Simulation summary

niobium subnitride (P-31m, #162), Ga dopant on a N site, lowest-energy inequivalent site
functional: RPBE on r2SCAN geometries
remark: not checked against measurements
solution energy of Ga relative to bulk Ga and N2: 5.34 eV

amorphous In-Ga-Zn oxide (In:Ga:Zn = 1:1:4), O atom (bonded to 1 In, 1 Ga and 2 Zn; 3.22 Å from the defect) at an O vacancy holding one H (charge -1; as H on metal; the missing O was bonded to 1 In and 3 Zn; nearest metals Zn at 1.7 Å, Zn at 1.9 Å, Zn at 2.0 Å, In at 2.4 Å and Zn at 3.6 Å)
functional: r2SCAN
remark: not checked against measurements; a learned potential made the glass; it may ionize in a larger cell; metals trap two of the electrons, and in HSE06 such forms are almost never as stable as charge +1; includes a lasting rearrangement of the glass; without the cell's charged background, about 0.2 eV higher per unit of positive charge; with the core hole its sign may differ
initial-state contribution to the O 1s binding energy shift from the average over O atoms in the defect-free film: 0.56 eV
O 1s BE shift (initial state only, same atom, defective minus pristine): 0.06 eV

normal-density SiO2 continuous random network generated by bond switching, one Xe atom, at one cell's bottleneck, in a ring of 7 Si and 7 O atoms, centred 2.21 Å from the nearest atom of the undisturbed glass, closest contact Xe to O 2.74 Å
functional: r2SCAN on r2SCAN+rVV10 geometries
remark: not checked against measurements; the glass is a bond-switching model
energy barrier for permeation from the gas phase to the highest saddle point on the most favourable path through the glass: 2.63 eV
diffusion activation energy ED (maximum along the most favourable pathway through the glass, measured from the most stable site): 2.75 eV

molybdenum mononitride (Pnma, #62), B at a vacancy trap on the Mo sublattice, 3 N around B, vacancy creation plus B insertion, α-boron and elemental Mo reservoirs
functional: r2SCAN
remark: not checked against measurements; the defect's cell may have distorted, which slightly raises its energy
dissolution energy neglecting zero-point vibrations: 1.71 eV

solid Ca(C9H23N3)(C2H12B2N)2 (C9H23N3 has SMILES CN(C)CCN(C)CCN(C)C, C2H12B2N has SMILES [BH3-][N+]([BH3-])(C)C), molecular crystal, space group P21/c, Z = 4 in the primitive cell, hypothetical structure based on the Ba analogue
functional: r2SCAN+rVV10//rev-vdW-DF2
remark: the same calculation in rev-vdW-DF2 missed its lab check on differences between like compounds
energy of sublimation in the static-lattice approximation: 147.9 kJ/mol
ΔH_sub(298 K) estimated as ΔE_static − 2RT: 142.9 kJ/mol

H-terminated Si(111) except at the reaction site, reaction Si3H8(g) → SiH(SiH3)2* + H* (dissociative adsorption) at two neighbouring top atoms (bare Si and bare Si), surface supercell of 1.15 nm²
functional: r2SCAN+rVV10
new Si-Si bond length in the product: 2.36 Å
d_H-Si (new bond, final state): 1.49 Å

bare AlN(10-10), ordered monolayer of the thiol C6H6S (R-SH → RS* + H*, R = phenyl, H* on a surface anion), 2.59 molecules per nm², 2 per cell
functional: rev-vdW-DF2
remark: this kind of calculation missed its lab check
height of the monolayer's topmost atom above that of the uncoated surface, excluding hydrogen atoms: 3.7 Å

In-Zn-O in the amorphous phase (In:Zn at. ratio 1:1), Zn atom (bonded to 4 O; 3.52 Å from the defect) at an O vacancy with one H 4.6 Å away (charge -1; as H on metal; the missing O was bonded to 3 In and 1 Zn; the metals nearest to the vacant site are In at 1.7 Å, In at 2.3 Å, In at 2.5 Å, In at 2.5 Å and Zn at 3.5 Å)
functional: r2SCAN
remark: such values missed their lab check; a learned potential made the glass; it may ionize in a larger cell; metals trap two of the electrons, and in HSE06 such forms are almost never as stable as charge +1
⁶⁷Zn quadrupolar coupling constant C_Q: 24.5 MHz
η (EFG): 0.71

ruthenium oxide (P4_2/mnm, #136), rutile type, tensile loading in the [100] direction, transverse and shear stresses relaxed
functional: r2SCAN
remark: run without spin, though a magnetic state lies lower at the highest stress; past the first instability in r2SCAN
length of the most stretched Ru–O bond at 32.5% tensile strain: 2.262 Å

4H-SiC (P63mc), O on C's site next to Sc on Si's site, 4H polytype, charge +1, on the C site with 4 Si at 1.88 to 1.90 Å and the Si site with 4 C at 1.88 to 1.89 Å, atom: O with 3 Si at 1.92 to 1.93 Å and 1 Sc at 2.12 Å, part of the defect
functional: HSE06 ΔSCF on r2SCAN geometries
remark: such values missed their lab check
O 1s core-level binding energy shift relative to substitutional O on the C site in charge state +2: -0.36 eV

wurtzite AlN(0001) thin film sandwiched between HfN(110) electrodes under short-circuit conditions, single-domain film of 8 cation layers, sharp interfaces, rocksalt HfN electrodes strained to the film lattice
functional: LDA on r2SCAN+rVV10 geometries
remark: the same calculation in r2SCAN+rVV10 missed its lab check; includes any change in the interface's bonding
change in electron barrier height on polarisation reversal (pointing away from the electrode minus towards it): 1.02 eV

In-Ga-O in the amorphous phase (In:Ga at. ratio 1:2), O atom (bonded to 1 In and 2 Ga; 2.96 Å from the defect) at an O vacancy holding two H (charge +2; as one H on metal and a hydroxyl; the missing O was bonded to 2 In and 1 Ga; nearest metals Ga at 1.9 Å, In at 2.3 Å, In at 2.4 Å, In at 3.4 Å and Ga at 3.5 Å)
functional: r2SCAN
remark: not checked against measurements; a learned potential made the glass; includes a lasting rearrangement of the glass; without the cell's charged background, about 0.2 eV higher per unit of positive charge; with the core hole its sign may differ
initial-state contribution to the O 1s binding energy shift from the average over O atoms in the defect-free film: 0.35 eV
O 1s BE shift (initial state only, same atom, defective minus pristine): 0.15 eV

gas-phase reaction Ti(OMe)3(SMe) → Ti(OMe)3 + SMe
functional: a collision-limit estimate on ωB97M(2)//PBE0-D3(BJ)
remark: not checked against measurements
upper-bound log10 k(p→∞) at 200 °C, with k in s⁻¹: -12.3
upper-bound log10 k(p→∞) at 300 °C, with k in s⁻¹: -6.8
upper-bound log10 k(p→∞) at 400 °C, with k in s⁻¹: -2.9

amorphous Si3N4 with 4.3 F and 4.3 NH per nm², etch step (*N)SiF3 + ClF3(g) → *N(ClF2) + SiF4(g) (ClF3 breaking the last Si-N back bond; once the site has reacted with 2 HF), at the Si that starts bonded to F at 1.57, F at 1.58, F at 1.58 and N at 1.67 Å, whose 1.67 Å bond breaks, 1.16 nm² cell
functional: r2SCAN+rVV10
remark: not checked against measurements; one patch of a glass that a learned potential made; one site of one small amorphous model; the surface is metastable, as it has a lower form
adsorption energy of the pre-reaction complex (negative if exothermic): -0.64 eV

an extra Ir atom in amorphous Sc2O3, charge +3, Fermi level at mid-gap, mean over cells' lowest sites
functional: r2SCAN
remark: not checked against measurements; a learned potential made the glass
insertion energy relative to bulk Ir: 3.53 eV
E_sol vs. isolated Ir atom: -3.57 eV

gallium(III) nitride, Sc dopant on a Ga site neighboring a Li dopant on a Ga site, charge -2, Cs symmetry, local vibrational mode: the 8th highest of 9, in a phonon gap
functional: r2SCAN
remark: its lab check passed, but had no case like this
isotope shift Δω of the harmonic mode frequency for the ⁶Li defect relative to the ⁷Li defect: 8.0 cm⁻¹

clean (010) surface of β-Ga2O3, surface O atom (bonded to Ga, and to Ta of the adsorbate; level with the adsorbate-free surface's top heavy atom) beside reacted TaCl5 (split into Cl4Ta (on Ga and O) and Cl (on Ga)), at a coverage of 0.73/nm²
functional: r2SCAN ΔSCF on r2SCAN+rVV10 geometries
remark: its lab check passed, but had no case like this; the surface is metastable, as it has a lower form; other products may be lower
O 1s core-level binding energy (CLBE, from the surface's pre-adsorption vacuum level, aligned to one measured peak): 536.52 eV
ΔBE(O 1s) vs. the substrate peak: 0.18 eV
initial-state contribution to the substrate-referenced oxygen 1s binding-energy shift: 0.57 eV
final-state (screening) contribution to the O 1s binding energy shift from the substrate line: -0.39 eV

In-Ga-O in the amorphous phase (In:Ga at. ratio 1:5), Ga atom (bonded to 4 O; 3.95 Å from the defect) at an O vacancy holding two H (charge 0; as two H on metals; the missing O was bonded to 3 Ga; nearest metals Ga at 2.0 Å, Ga at 2.1 Å, Ga at 2.5 Å, Ga at 3.4 Å and In at 3.5 Å)
functional: HSE06 on r2SCAN geometries
remark: such values missed their lab check; a learned potential made the glass
C_Q(⁷¹Ga): -16.1 MHz

CuAu-I ordered InGaAs2 (P-4m2), Ta on Ga's site, In and Ga in alternate (001) planes (the real alloy is mostly random), charge +2, atom: As with 1 Ta at 2.47 Å, 1 Ga at 2.56 Å and 2 In at 2.70 Å, 2.5 Å from the defect
functional: r2SCAN
net Bader charge on As in the ground state: -0.84 e
defect-induced change in the Bader charge on arsenic: -0.15 e

ordered AlSb0.125As0.875 (F-43m, #216), Ni interstitial, atomically ordered alloy
functional: r2SCAN with HSE06 band edges
remark: a lower state may be missing; less sure for a partly filled d or f shell
transition level ε(+/0) measured from the VBM: 0.49 eV
transition level ε(+/0) measured down from the CBM: 1.16 eV

clean (2×2)-reconstructed GaAs(111)A surface, neutral O atom on As's site, surface supercell of 1.66 nm²
functional: RPBE//r2SCAN+rVV10
remark: r2SCAN+rVV10 missed its lab check; includes a rearrangement of the surface
sixth-to-second-layer segregation energy for the threefold site, negative if favorable: -1.03 eV
fourth-layer segregation energy, referenced to the sixth layer, negative if favourable: -0.03 eV

GeSe2 with an amorphous structure, one NH3 molecule, single-cell bottleneck, center-to-nearest-atom distance 2.26 Å in the pristine glass, closest approach 2.66 Å between H and Se, evaluated at the transition state
functional: r2SCAN+rVV10
remark: a learned potential made the glass; one of the path's saddles is unconfirmed, so the barrier may be too low; a lower path may be missing
7th highest guest harmonic frequency in the frozen-host approximation: 430 cm⁻¹
8th highest guest harmonic frequency in the frozen-host approximation: 310 cm⁻¹
9th highest guest harmonic frequency in the frozen-host approximation: 240 cm⁻¹
10th highest guest harmonic frequency in the frozen-host approximation: 190 cm⁻¹
11th highest guest harmonic frequency in the frozen-host approximation: 160 cm⁻¹

hexagonal lanthanum(III) oxide (P-3m1, #164), Co dopant on a La site, charge +1, spin 5/2, about C3v symmetry, nucleus: Co with 4 O at 1.79 to 1.84 Å, part of the defect and with the most spin
functional: HSE06
remark: transition-metal guests' couplings missed their lab check; the orbital term is left out, and may be large
cobalt-59 hyperfine interaction tensor eigenvalue closest to zero: -141 MHz
⁵⁹Co HFC principal value Aii of intermediate magnitude: -141 MHz
⁵⁹Co A-tensor principal component (largest in magnitude): -149 MHz
core-polarization contribution to the isotropic hyperfine coupling of ⁵⁹Co: -161 MHz

In-Ga-O in the amorphous phase (In:Ga at. ratio 3:1), O atom (bonded to 3 In and 1 Ga; to 2 In and 1 Ga without the defect; 3.54 Å from the defect) at interstitial H (charge +1; as a hydroxyl; nearest metals Ga at 2.5 Å, In at 2.5 Å, Ga at 2.7 Å, In at 2.7 Å and Ga at 3.0 Å)
functional: HSE06 on r2SCAN geometries
remark: such values missed their lab check; a learned potential made the glass; includes a lasting rearrangement of the glass; the sign means little, as η is near 1
electric quadrupole coupling constant C_Q of the O-17 nucleus: -3.15 MHz